Within DFT (r2SCAN), Ru substituting for Ni at the coincidence interface of NiAl(110) with N-terminated wurtzite AlN(000-1) (substituting for Ni 2.9 Å from the interface plane, one solute atom per 0.93 nm², matched at 8:11 surface cells, rotated by 12.4°, AlN strained by 3.7% and -2.7%) (remark: not checked against measurements; an idealized interface, with no sites tried inside the AlN) is found to have an E_seg vs. substitutional solute in bulk NiAl (E_seg < 0: segregation favored) of -0.11 eV.

Within RPBE ΔSCF on r2SCAN+rVV10 geometries, an F atom (bonded to C; F-C 1.37 Å; one of 4 alike) of intact adsorbed hexafluorobutadiene on clean Si-Co-Si trilayer-terminated CoSi2(111) (coverage 0.91 per nm²) (remark: not checked against measurements; at best metastable, as a reacted form is lower) is found to have a ΔE_B(F 1s) + Φ(adsorbate-free surface), relative to gaseous C4F6 F bonded to C at 1.31 Å of -3.64 eV.

An O atom (bonded to 3 Al at 1.78 to 1.92 Å; 2.5 Å from the defect's centre; 3.7 Å into the amorphous Al2O3 from the electrode's outer plane) at an O vacancy (1.4 Å outside the electrode's outer plane) in a stack of amorphous Al2O3 film with W(110) top and bottom electrodes and 6.2 × 10¹⁴ cm⁻² of extra oxygen was studied in PBEsol ΔSCF on r2SCAN geometries (remark: atoms' shifts narrowly missed their lab check; one small model of the interface; the stack has a lower, rebuilt form), where its O 1s core-level shift relative to the same atom in the defect-free structure equals -0.21 eV, its initial-state contribution to the O 1s core-level shift relative to the same atom without the defect equals -0.03 eV and its O 1s chemical shift due to final-state effects, relative to the same atom in the defect-free system equals -0.18 eV.

reconstructed hydroxylated hexagonal La2O3(0001) with OH groups after adsorption of 3.3 HF/nm² (1.20 nm² cell) was studied in r2SCAN+rVV10 (remark: a rebuilt layer, which a real surface needn't reach; from a provisional projection), where its mean fluorine–lanthanum ICOHP for added fluorine that is 3-fold coordinated by lanthanum and sits over 0.6 Å below at least one of those atoms equals -2.57 eV and its average ICOBI(F–La) (added F bound to 3 La, one or more of which sit over 0.6 Å above it) equals 0.28.

Within LAK on r2SCAN geometries, an O atom (bonded to 3 Ga; 2.61 Å from the defect) at interstitial H (charge -1; as H on metal; nearest metals Ga at 1.7 Å, Ga at 1.8 Å, Ga at 2.7 Å, Ga at 3.2 Å and Ga at 3.2 Å) in amorphous In-Ga oxide (In:Ga = 1:5) (remark: such values missed their lab check; a learned potential made the glass; usually not the lowest form at this charge) is found to have a C_Q(¹⁷O) of 5.53 MHz.

Within r2SCAN+rVV10//rev-vdW-DF2, the reaction MoCp(CO)2(NO)* → MoCp(CO)2* + NO* on Mo(321) precovered with 10.8 NH per nm² (1.67 nm² cell) (remark: the same calculation in rev-vdW-DF2 missed its lab check on clean surfaces' barriers; the surface itself rearranges; an adsorbed state may be short-lived; it may split as it lands; the barrier may be far too high, as the path may not begin at the reactant's lowest pose; only an estimate, as no saddle converged) is found to have an activation energy from the adsorbed reactant of 0.47 eV.

A Zn atom (bonded to 5 O; 3.98 Å from the defect) at interstitial H (charge -1; as H on metal; nearest metals Ga at 1.6 Å, Zn at 2.1 Å, In at 2.8 Å, Zn at 3.0 Å and Zn at 3.2 Å) in amorphous In-Ga-Zn-O (In:Ga:Zn = 1:2:1) was studied in DFT (r2SCAN) (remark: such values missed their lab check; a learned potential made the glass; usually not the lowest form at this charge), where its electric quadrupole interaction constant C_Q(⁶⁷Zn) equals -24.7 MHz and its η_Q equals 0.44.

the gas-phase proton-transfer reaction AlH2F + H2 → AlH3 + HF was studied in ωB97X-D3(BJ), where its Al–F interatomic distance for the bond that reacts in the first reactant equals 1.66 Å, its Mayer bond order of the reacting Al-F bond in the first reactant equals 1.08, its Hirshfeld charge of Al in the first reactant equals 0.61 e, its r_H–H (reacting bond, reactant 2) equals 0.76 Å and its order of the reacting hydrogen-hydrogen bond in the second reactant from Mayer analysis equals 1.00.